Simulation summary

Task: estimate the phonons at Γ and the response to a field (r2SCAN) result for chalcopyrite CdSiAs$_2$.
Answer: low-frequency dielectric constant used as input to AMSET 13.9 and effective PO phonon energy ħω_PO 25 meV

Q: What does r2SCAN meta-GGA give for Sc$_3$TaRh$_4$ intermetallic (space group Im-3m, cubic)?
A: The mean atomic volume is 16 Å3/atom.

Task: estimate the Ziman's formula (on r2SCAN's electron-phonon coupling, with PBEsol's spin-orbit correction) result for Th$_2$NiSi$_3$ (thorium nickel silicide) (space group P-6m2, hexagonal).
Answer: phonon-limited TCR at 300 K (r2SCAN, including any SOC correction) 0.392 % per K

Q: What does r2SCAN meta-GGA give for orthorhombic BeSiN2 (space group Pna21)?
A: The phononic thermal conductivity κ$_{ph}$ parallel to the crystallographic a axis at 300 K from the BTE at the r2SCAN level is 146.64 W/mK, the phonon thermal conductivity along b at 300 K from r²SCAN Boltzmann transport calculations is 140.83 W/mK, the lattice thermal conductivity along the c axis at 300 K (BTE, r2SCAN) is 145.90 W/mK, the κ-weighted median phonon MFP (r2SCAN, BTE, 300 K) is 192.7 nm, the direction-averaged phonon thermal conductivity of the isotopically pure crystal at 300 K from the Boltzmann transport equation with r2SCAN is 149.78 W/mK and the four-phonon scattering fraction for heat-carrying modes at 300 K from the Boltzmann transport equation with r2SCAN is 1.8 %.

Task: estimate the r2SCAN meta-GGA result for CdAsP (space group Pna2$_1$, orthorhombic).
Answer: density ρ 4.78 g/cm3, ΔE vs. competing phases 26 meV/atom and cohesive energy E$_c$ 2.59 eV/atom

Task: estimate the r2SCAN+rVV10 result for Bi3TaO7 (space group P-1).
Answer: calculated bandgap 3.2 eV

Q: What does r2SCAN+U give for the (011) surface of CaCo2O4 (space group Pmmn) (no spin)?
A: The surface energy σ is 1.7 J m⁻².

Task: estimate the r2SCAN meta-GGA result for the (010) face of Ti$_2$TaSn intermetallic (space group Cmcm, orthorhombic).
Answer: surface energy σ 1.8 J m⁻²

Q: What does DD-r2SCANH with spin-orbit coupling give for SrGa$_{12}$O$_{19}$ (strontium gallium oxide) (space group P6$_3$mc, hexagonal)?
A: The calculated bandgap is 5.2 eV.

Q: What does r2SCAN meta-GGA give for the (10-10) face of Zr$_6$CuPb$_2$ intermetallic (space group P-62m, hexagonal)?
A: The surface energy σ is 1.6 J m⁻².

Q: What does r2SCAN, with independent particles give for Ca$_2$IrO$_3$ (calcium iridium oxide) (space group Immm, orthorhombic)?
A: The thin-film extinction coefficient (k) at λ = 193 nm is 0.78, the optical constant n of the film at a wavelength of 193 nm is 2.27 and the absorber thickness for OD = 3 at λ = 193 nm is 133 nm.

Q: What does r2SCAN meta-GGA give for Fe$_{14}$GaGe (iron gallium germanide) (space group Cmmm, orthorhombic)?
A: The calculated bandgap is 0.0 eV.

Task: estimate the r2SCAN+U result for hexagonal perovskite BaNiO3.
Answer: E$_{form}$ -1.9 eV/atom

Q: What does HSE06 hybrid DFT give for CaY$_2$O$_4$ (calcium yttrium oxide) (space group Pnma, orthorhombic)?
A: The total magnetic moment per atom is 0.0 Bohr magnetons per atom.

Experimentally, ZnSnSb2 (I-42d) has a density of 5.752 g/cm³ (chalcopyrite, X-ray).
Q: What does r2SCAN meta-GGA give for chalcopyrite-type ZnSnSb$_2$?
A: The density ρ is 5.62 g/cm3, the ΔE vs. competing phases is -38 meV/atom and the cohesive energy E$_c$ is 2.55 eV/atom.

Task: estimate the r2SCAN+U result for LaCoTeO$_6$ (space group P-31c, trigonal).
Answer: mean atomic volume 13 Å3/atom